compound	space group	case	method	remark	strain derivative of the formation energy in charge state 0 under tensile biaxial strain in the (001) plane [meV/%]	minimum ∂E_form/∂ε over orientations, uniaxial tension along [100] with lateral relaxation, charge state 0 [meV/%]	strain sensitivity of the defect formation energy under [100] uniaxial tensile stress, signed maximum over orientations (q = 0) [meV/%]
α-alumina	R-3c, No. 167	complex formed by a zinc-for-aluminum substitution and a magnesium-for-aluminum substitution (ZnAl–MgAl), ground-state configuration in each charge state	DD-r2SCAN	the supercell may bias an open shell's anisotropy; not checked against measurements	-275	-120	-54